Formula & Symmetry & Theory & Result \\
\hline
KRuO3 & Pm-3m & DFT (PBEsol) & V/N 11.5 Å³/atom \\
MgY2Zn2Cd2 & P1 & PET-OMat-S (machine-learned potential) & Hill shear modulus 24.04 GPa; Young's modulus E in the Hill approximation 63.14 GPa; maximum zone-centre phonon frequency ω_max of the modelled cell 264.6 cm^-1; ΔE vs. C2/m order 9.547 meV/atom; Poisson's ratio (Voigt–Reuss–Hill average) 0.313; longitudinal wave speed cL in a polycrystal 3.885 km/s \\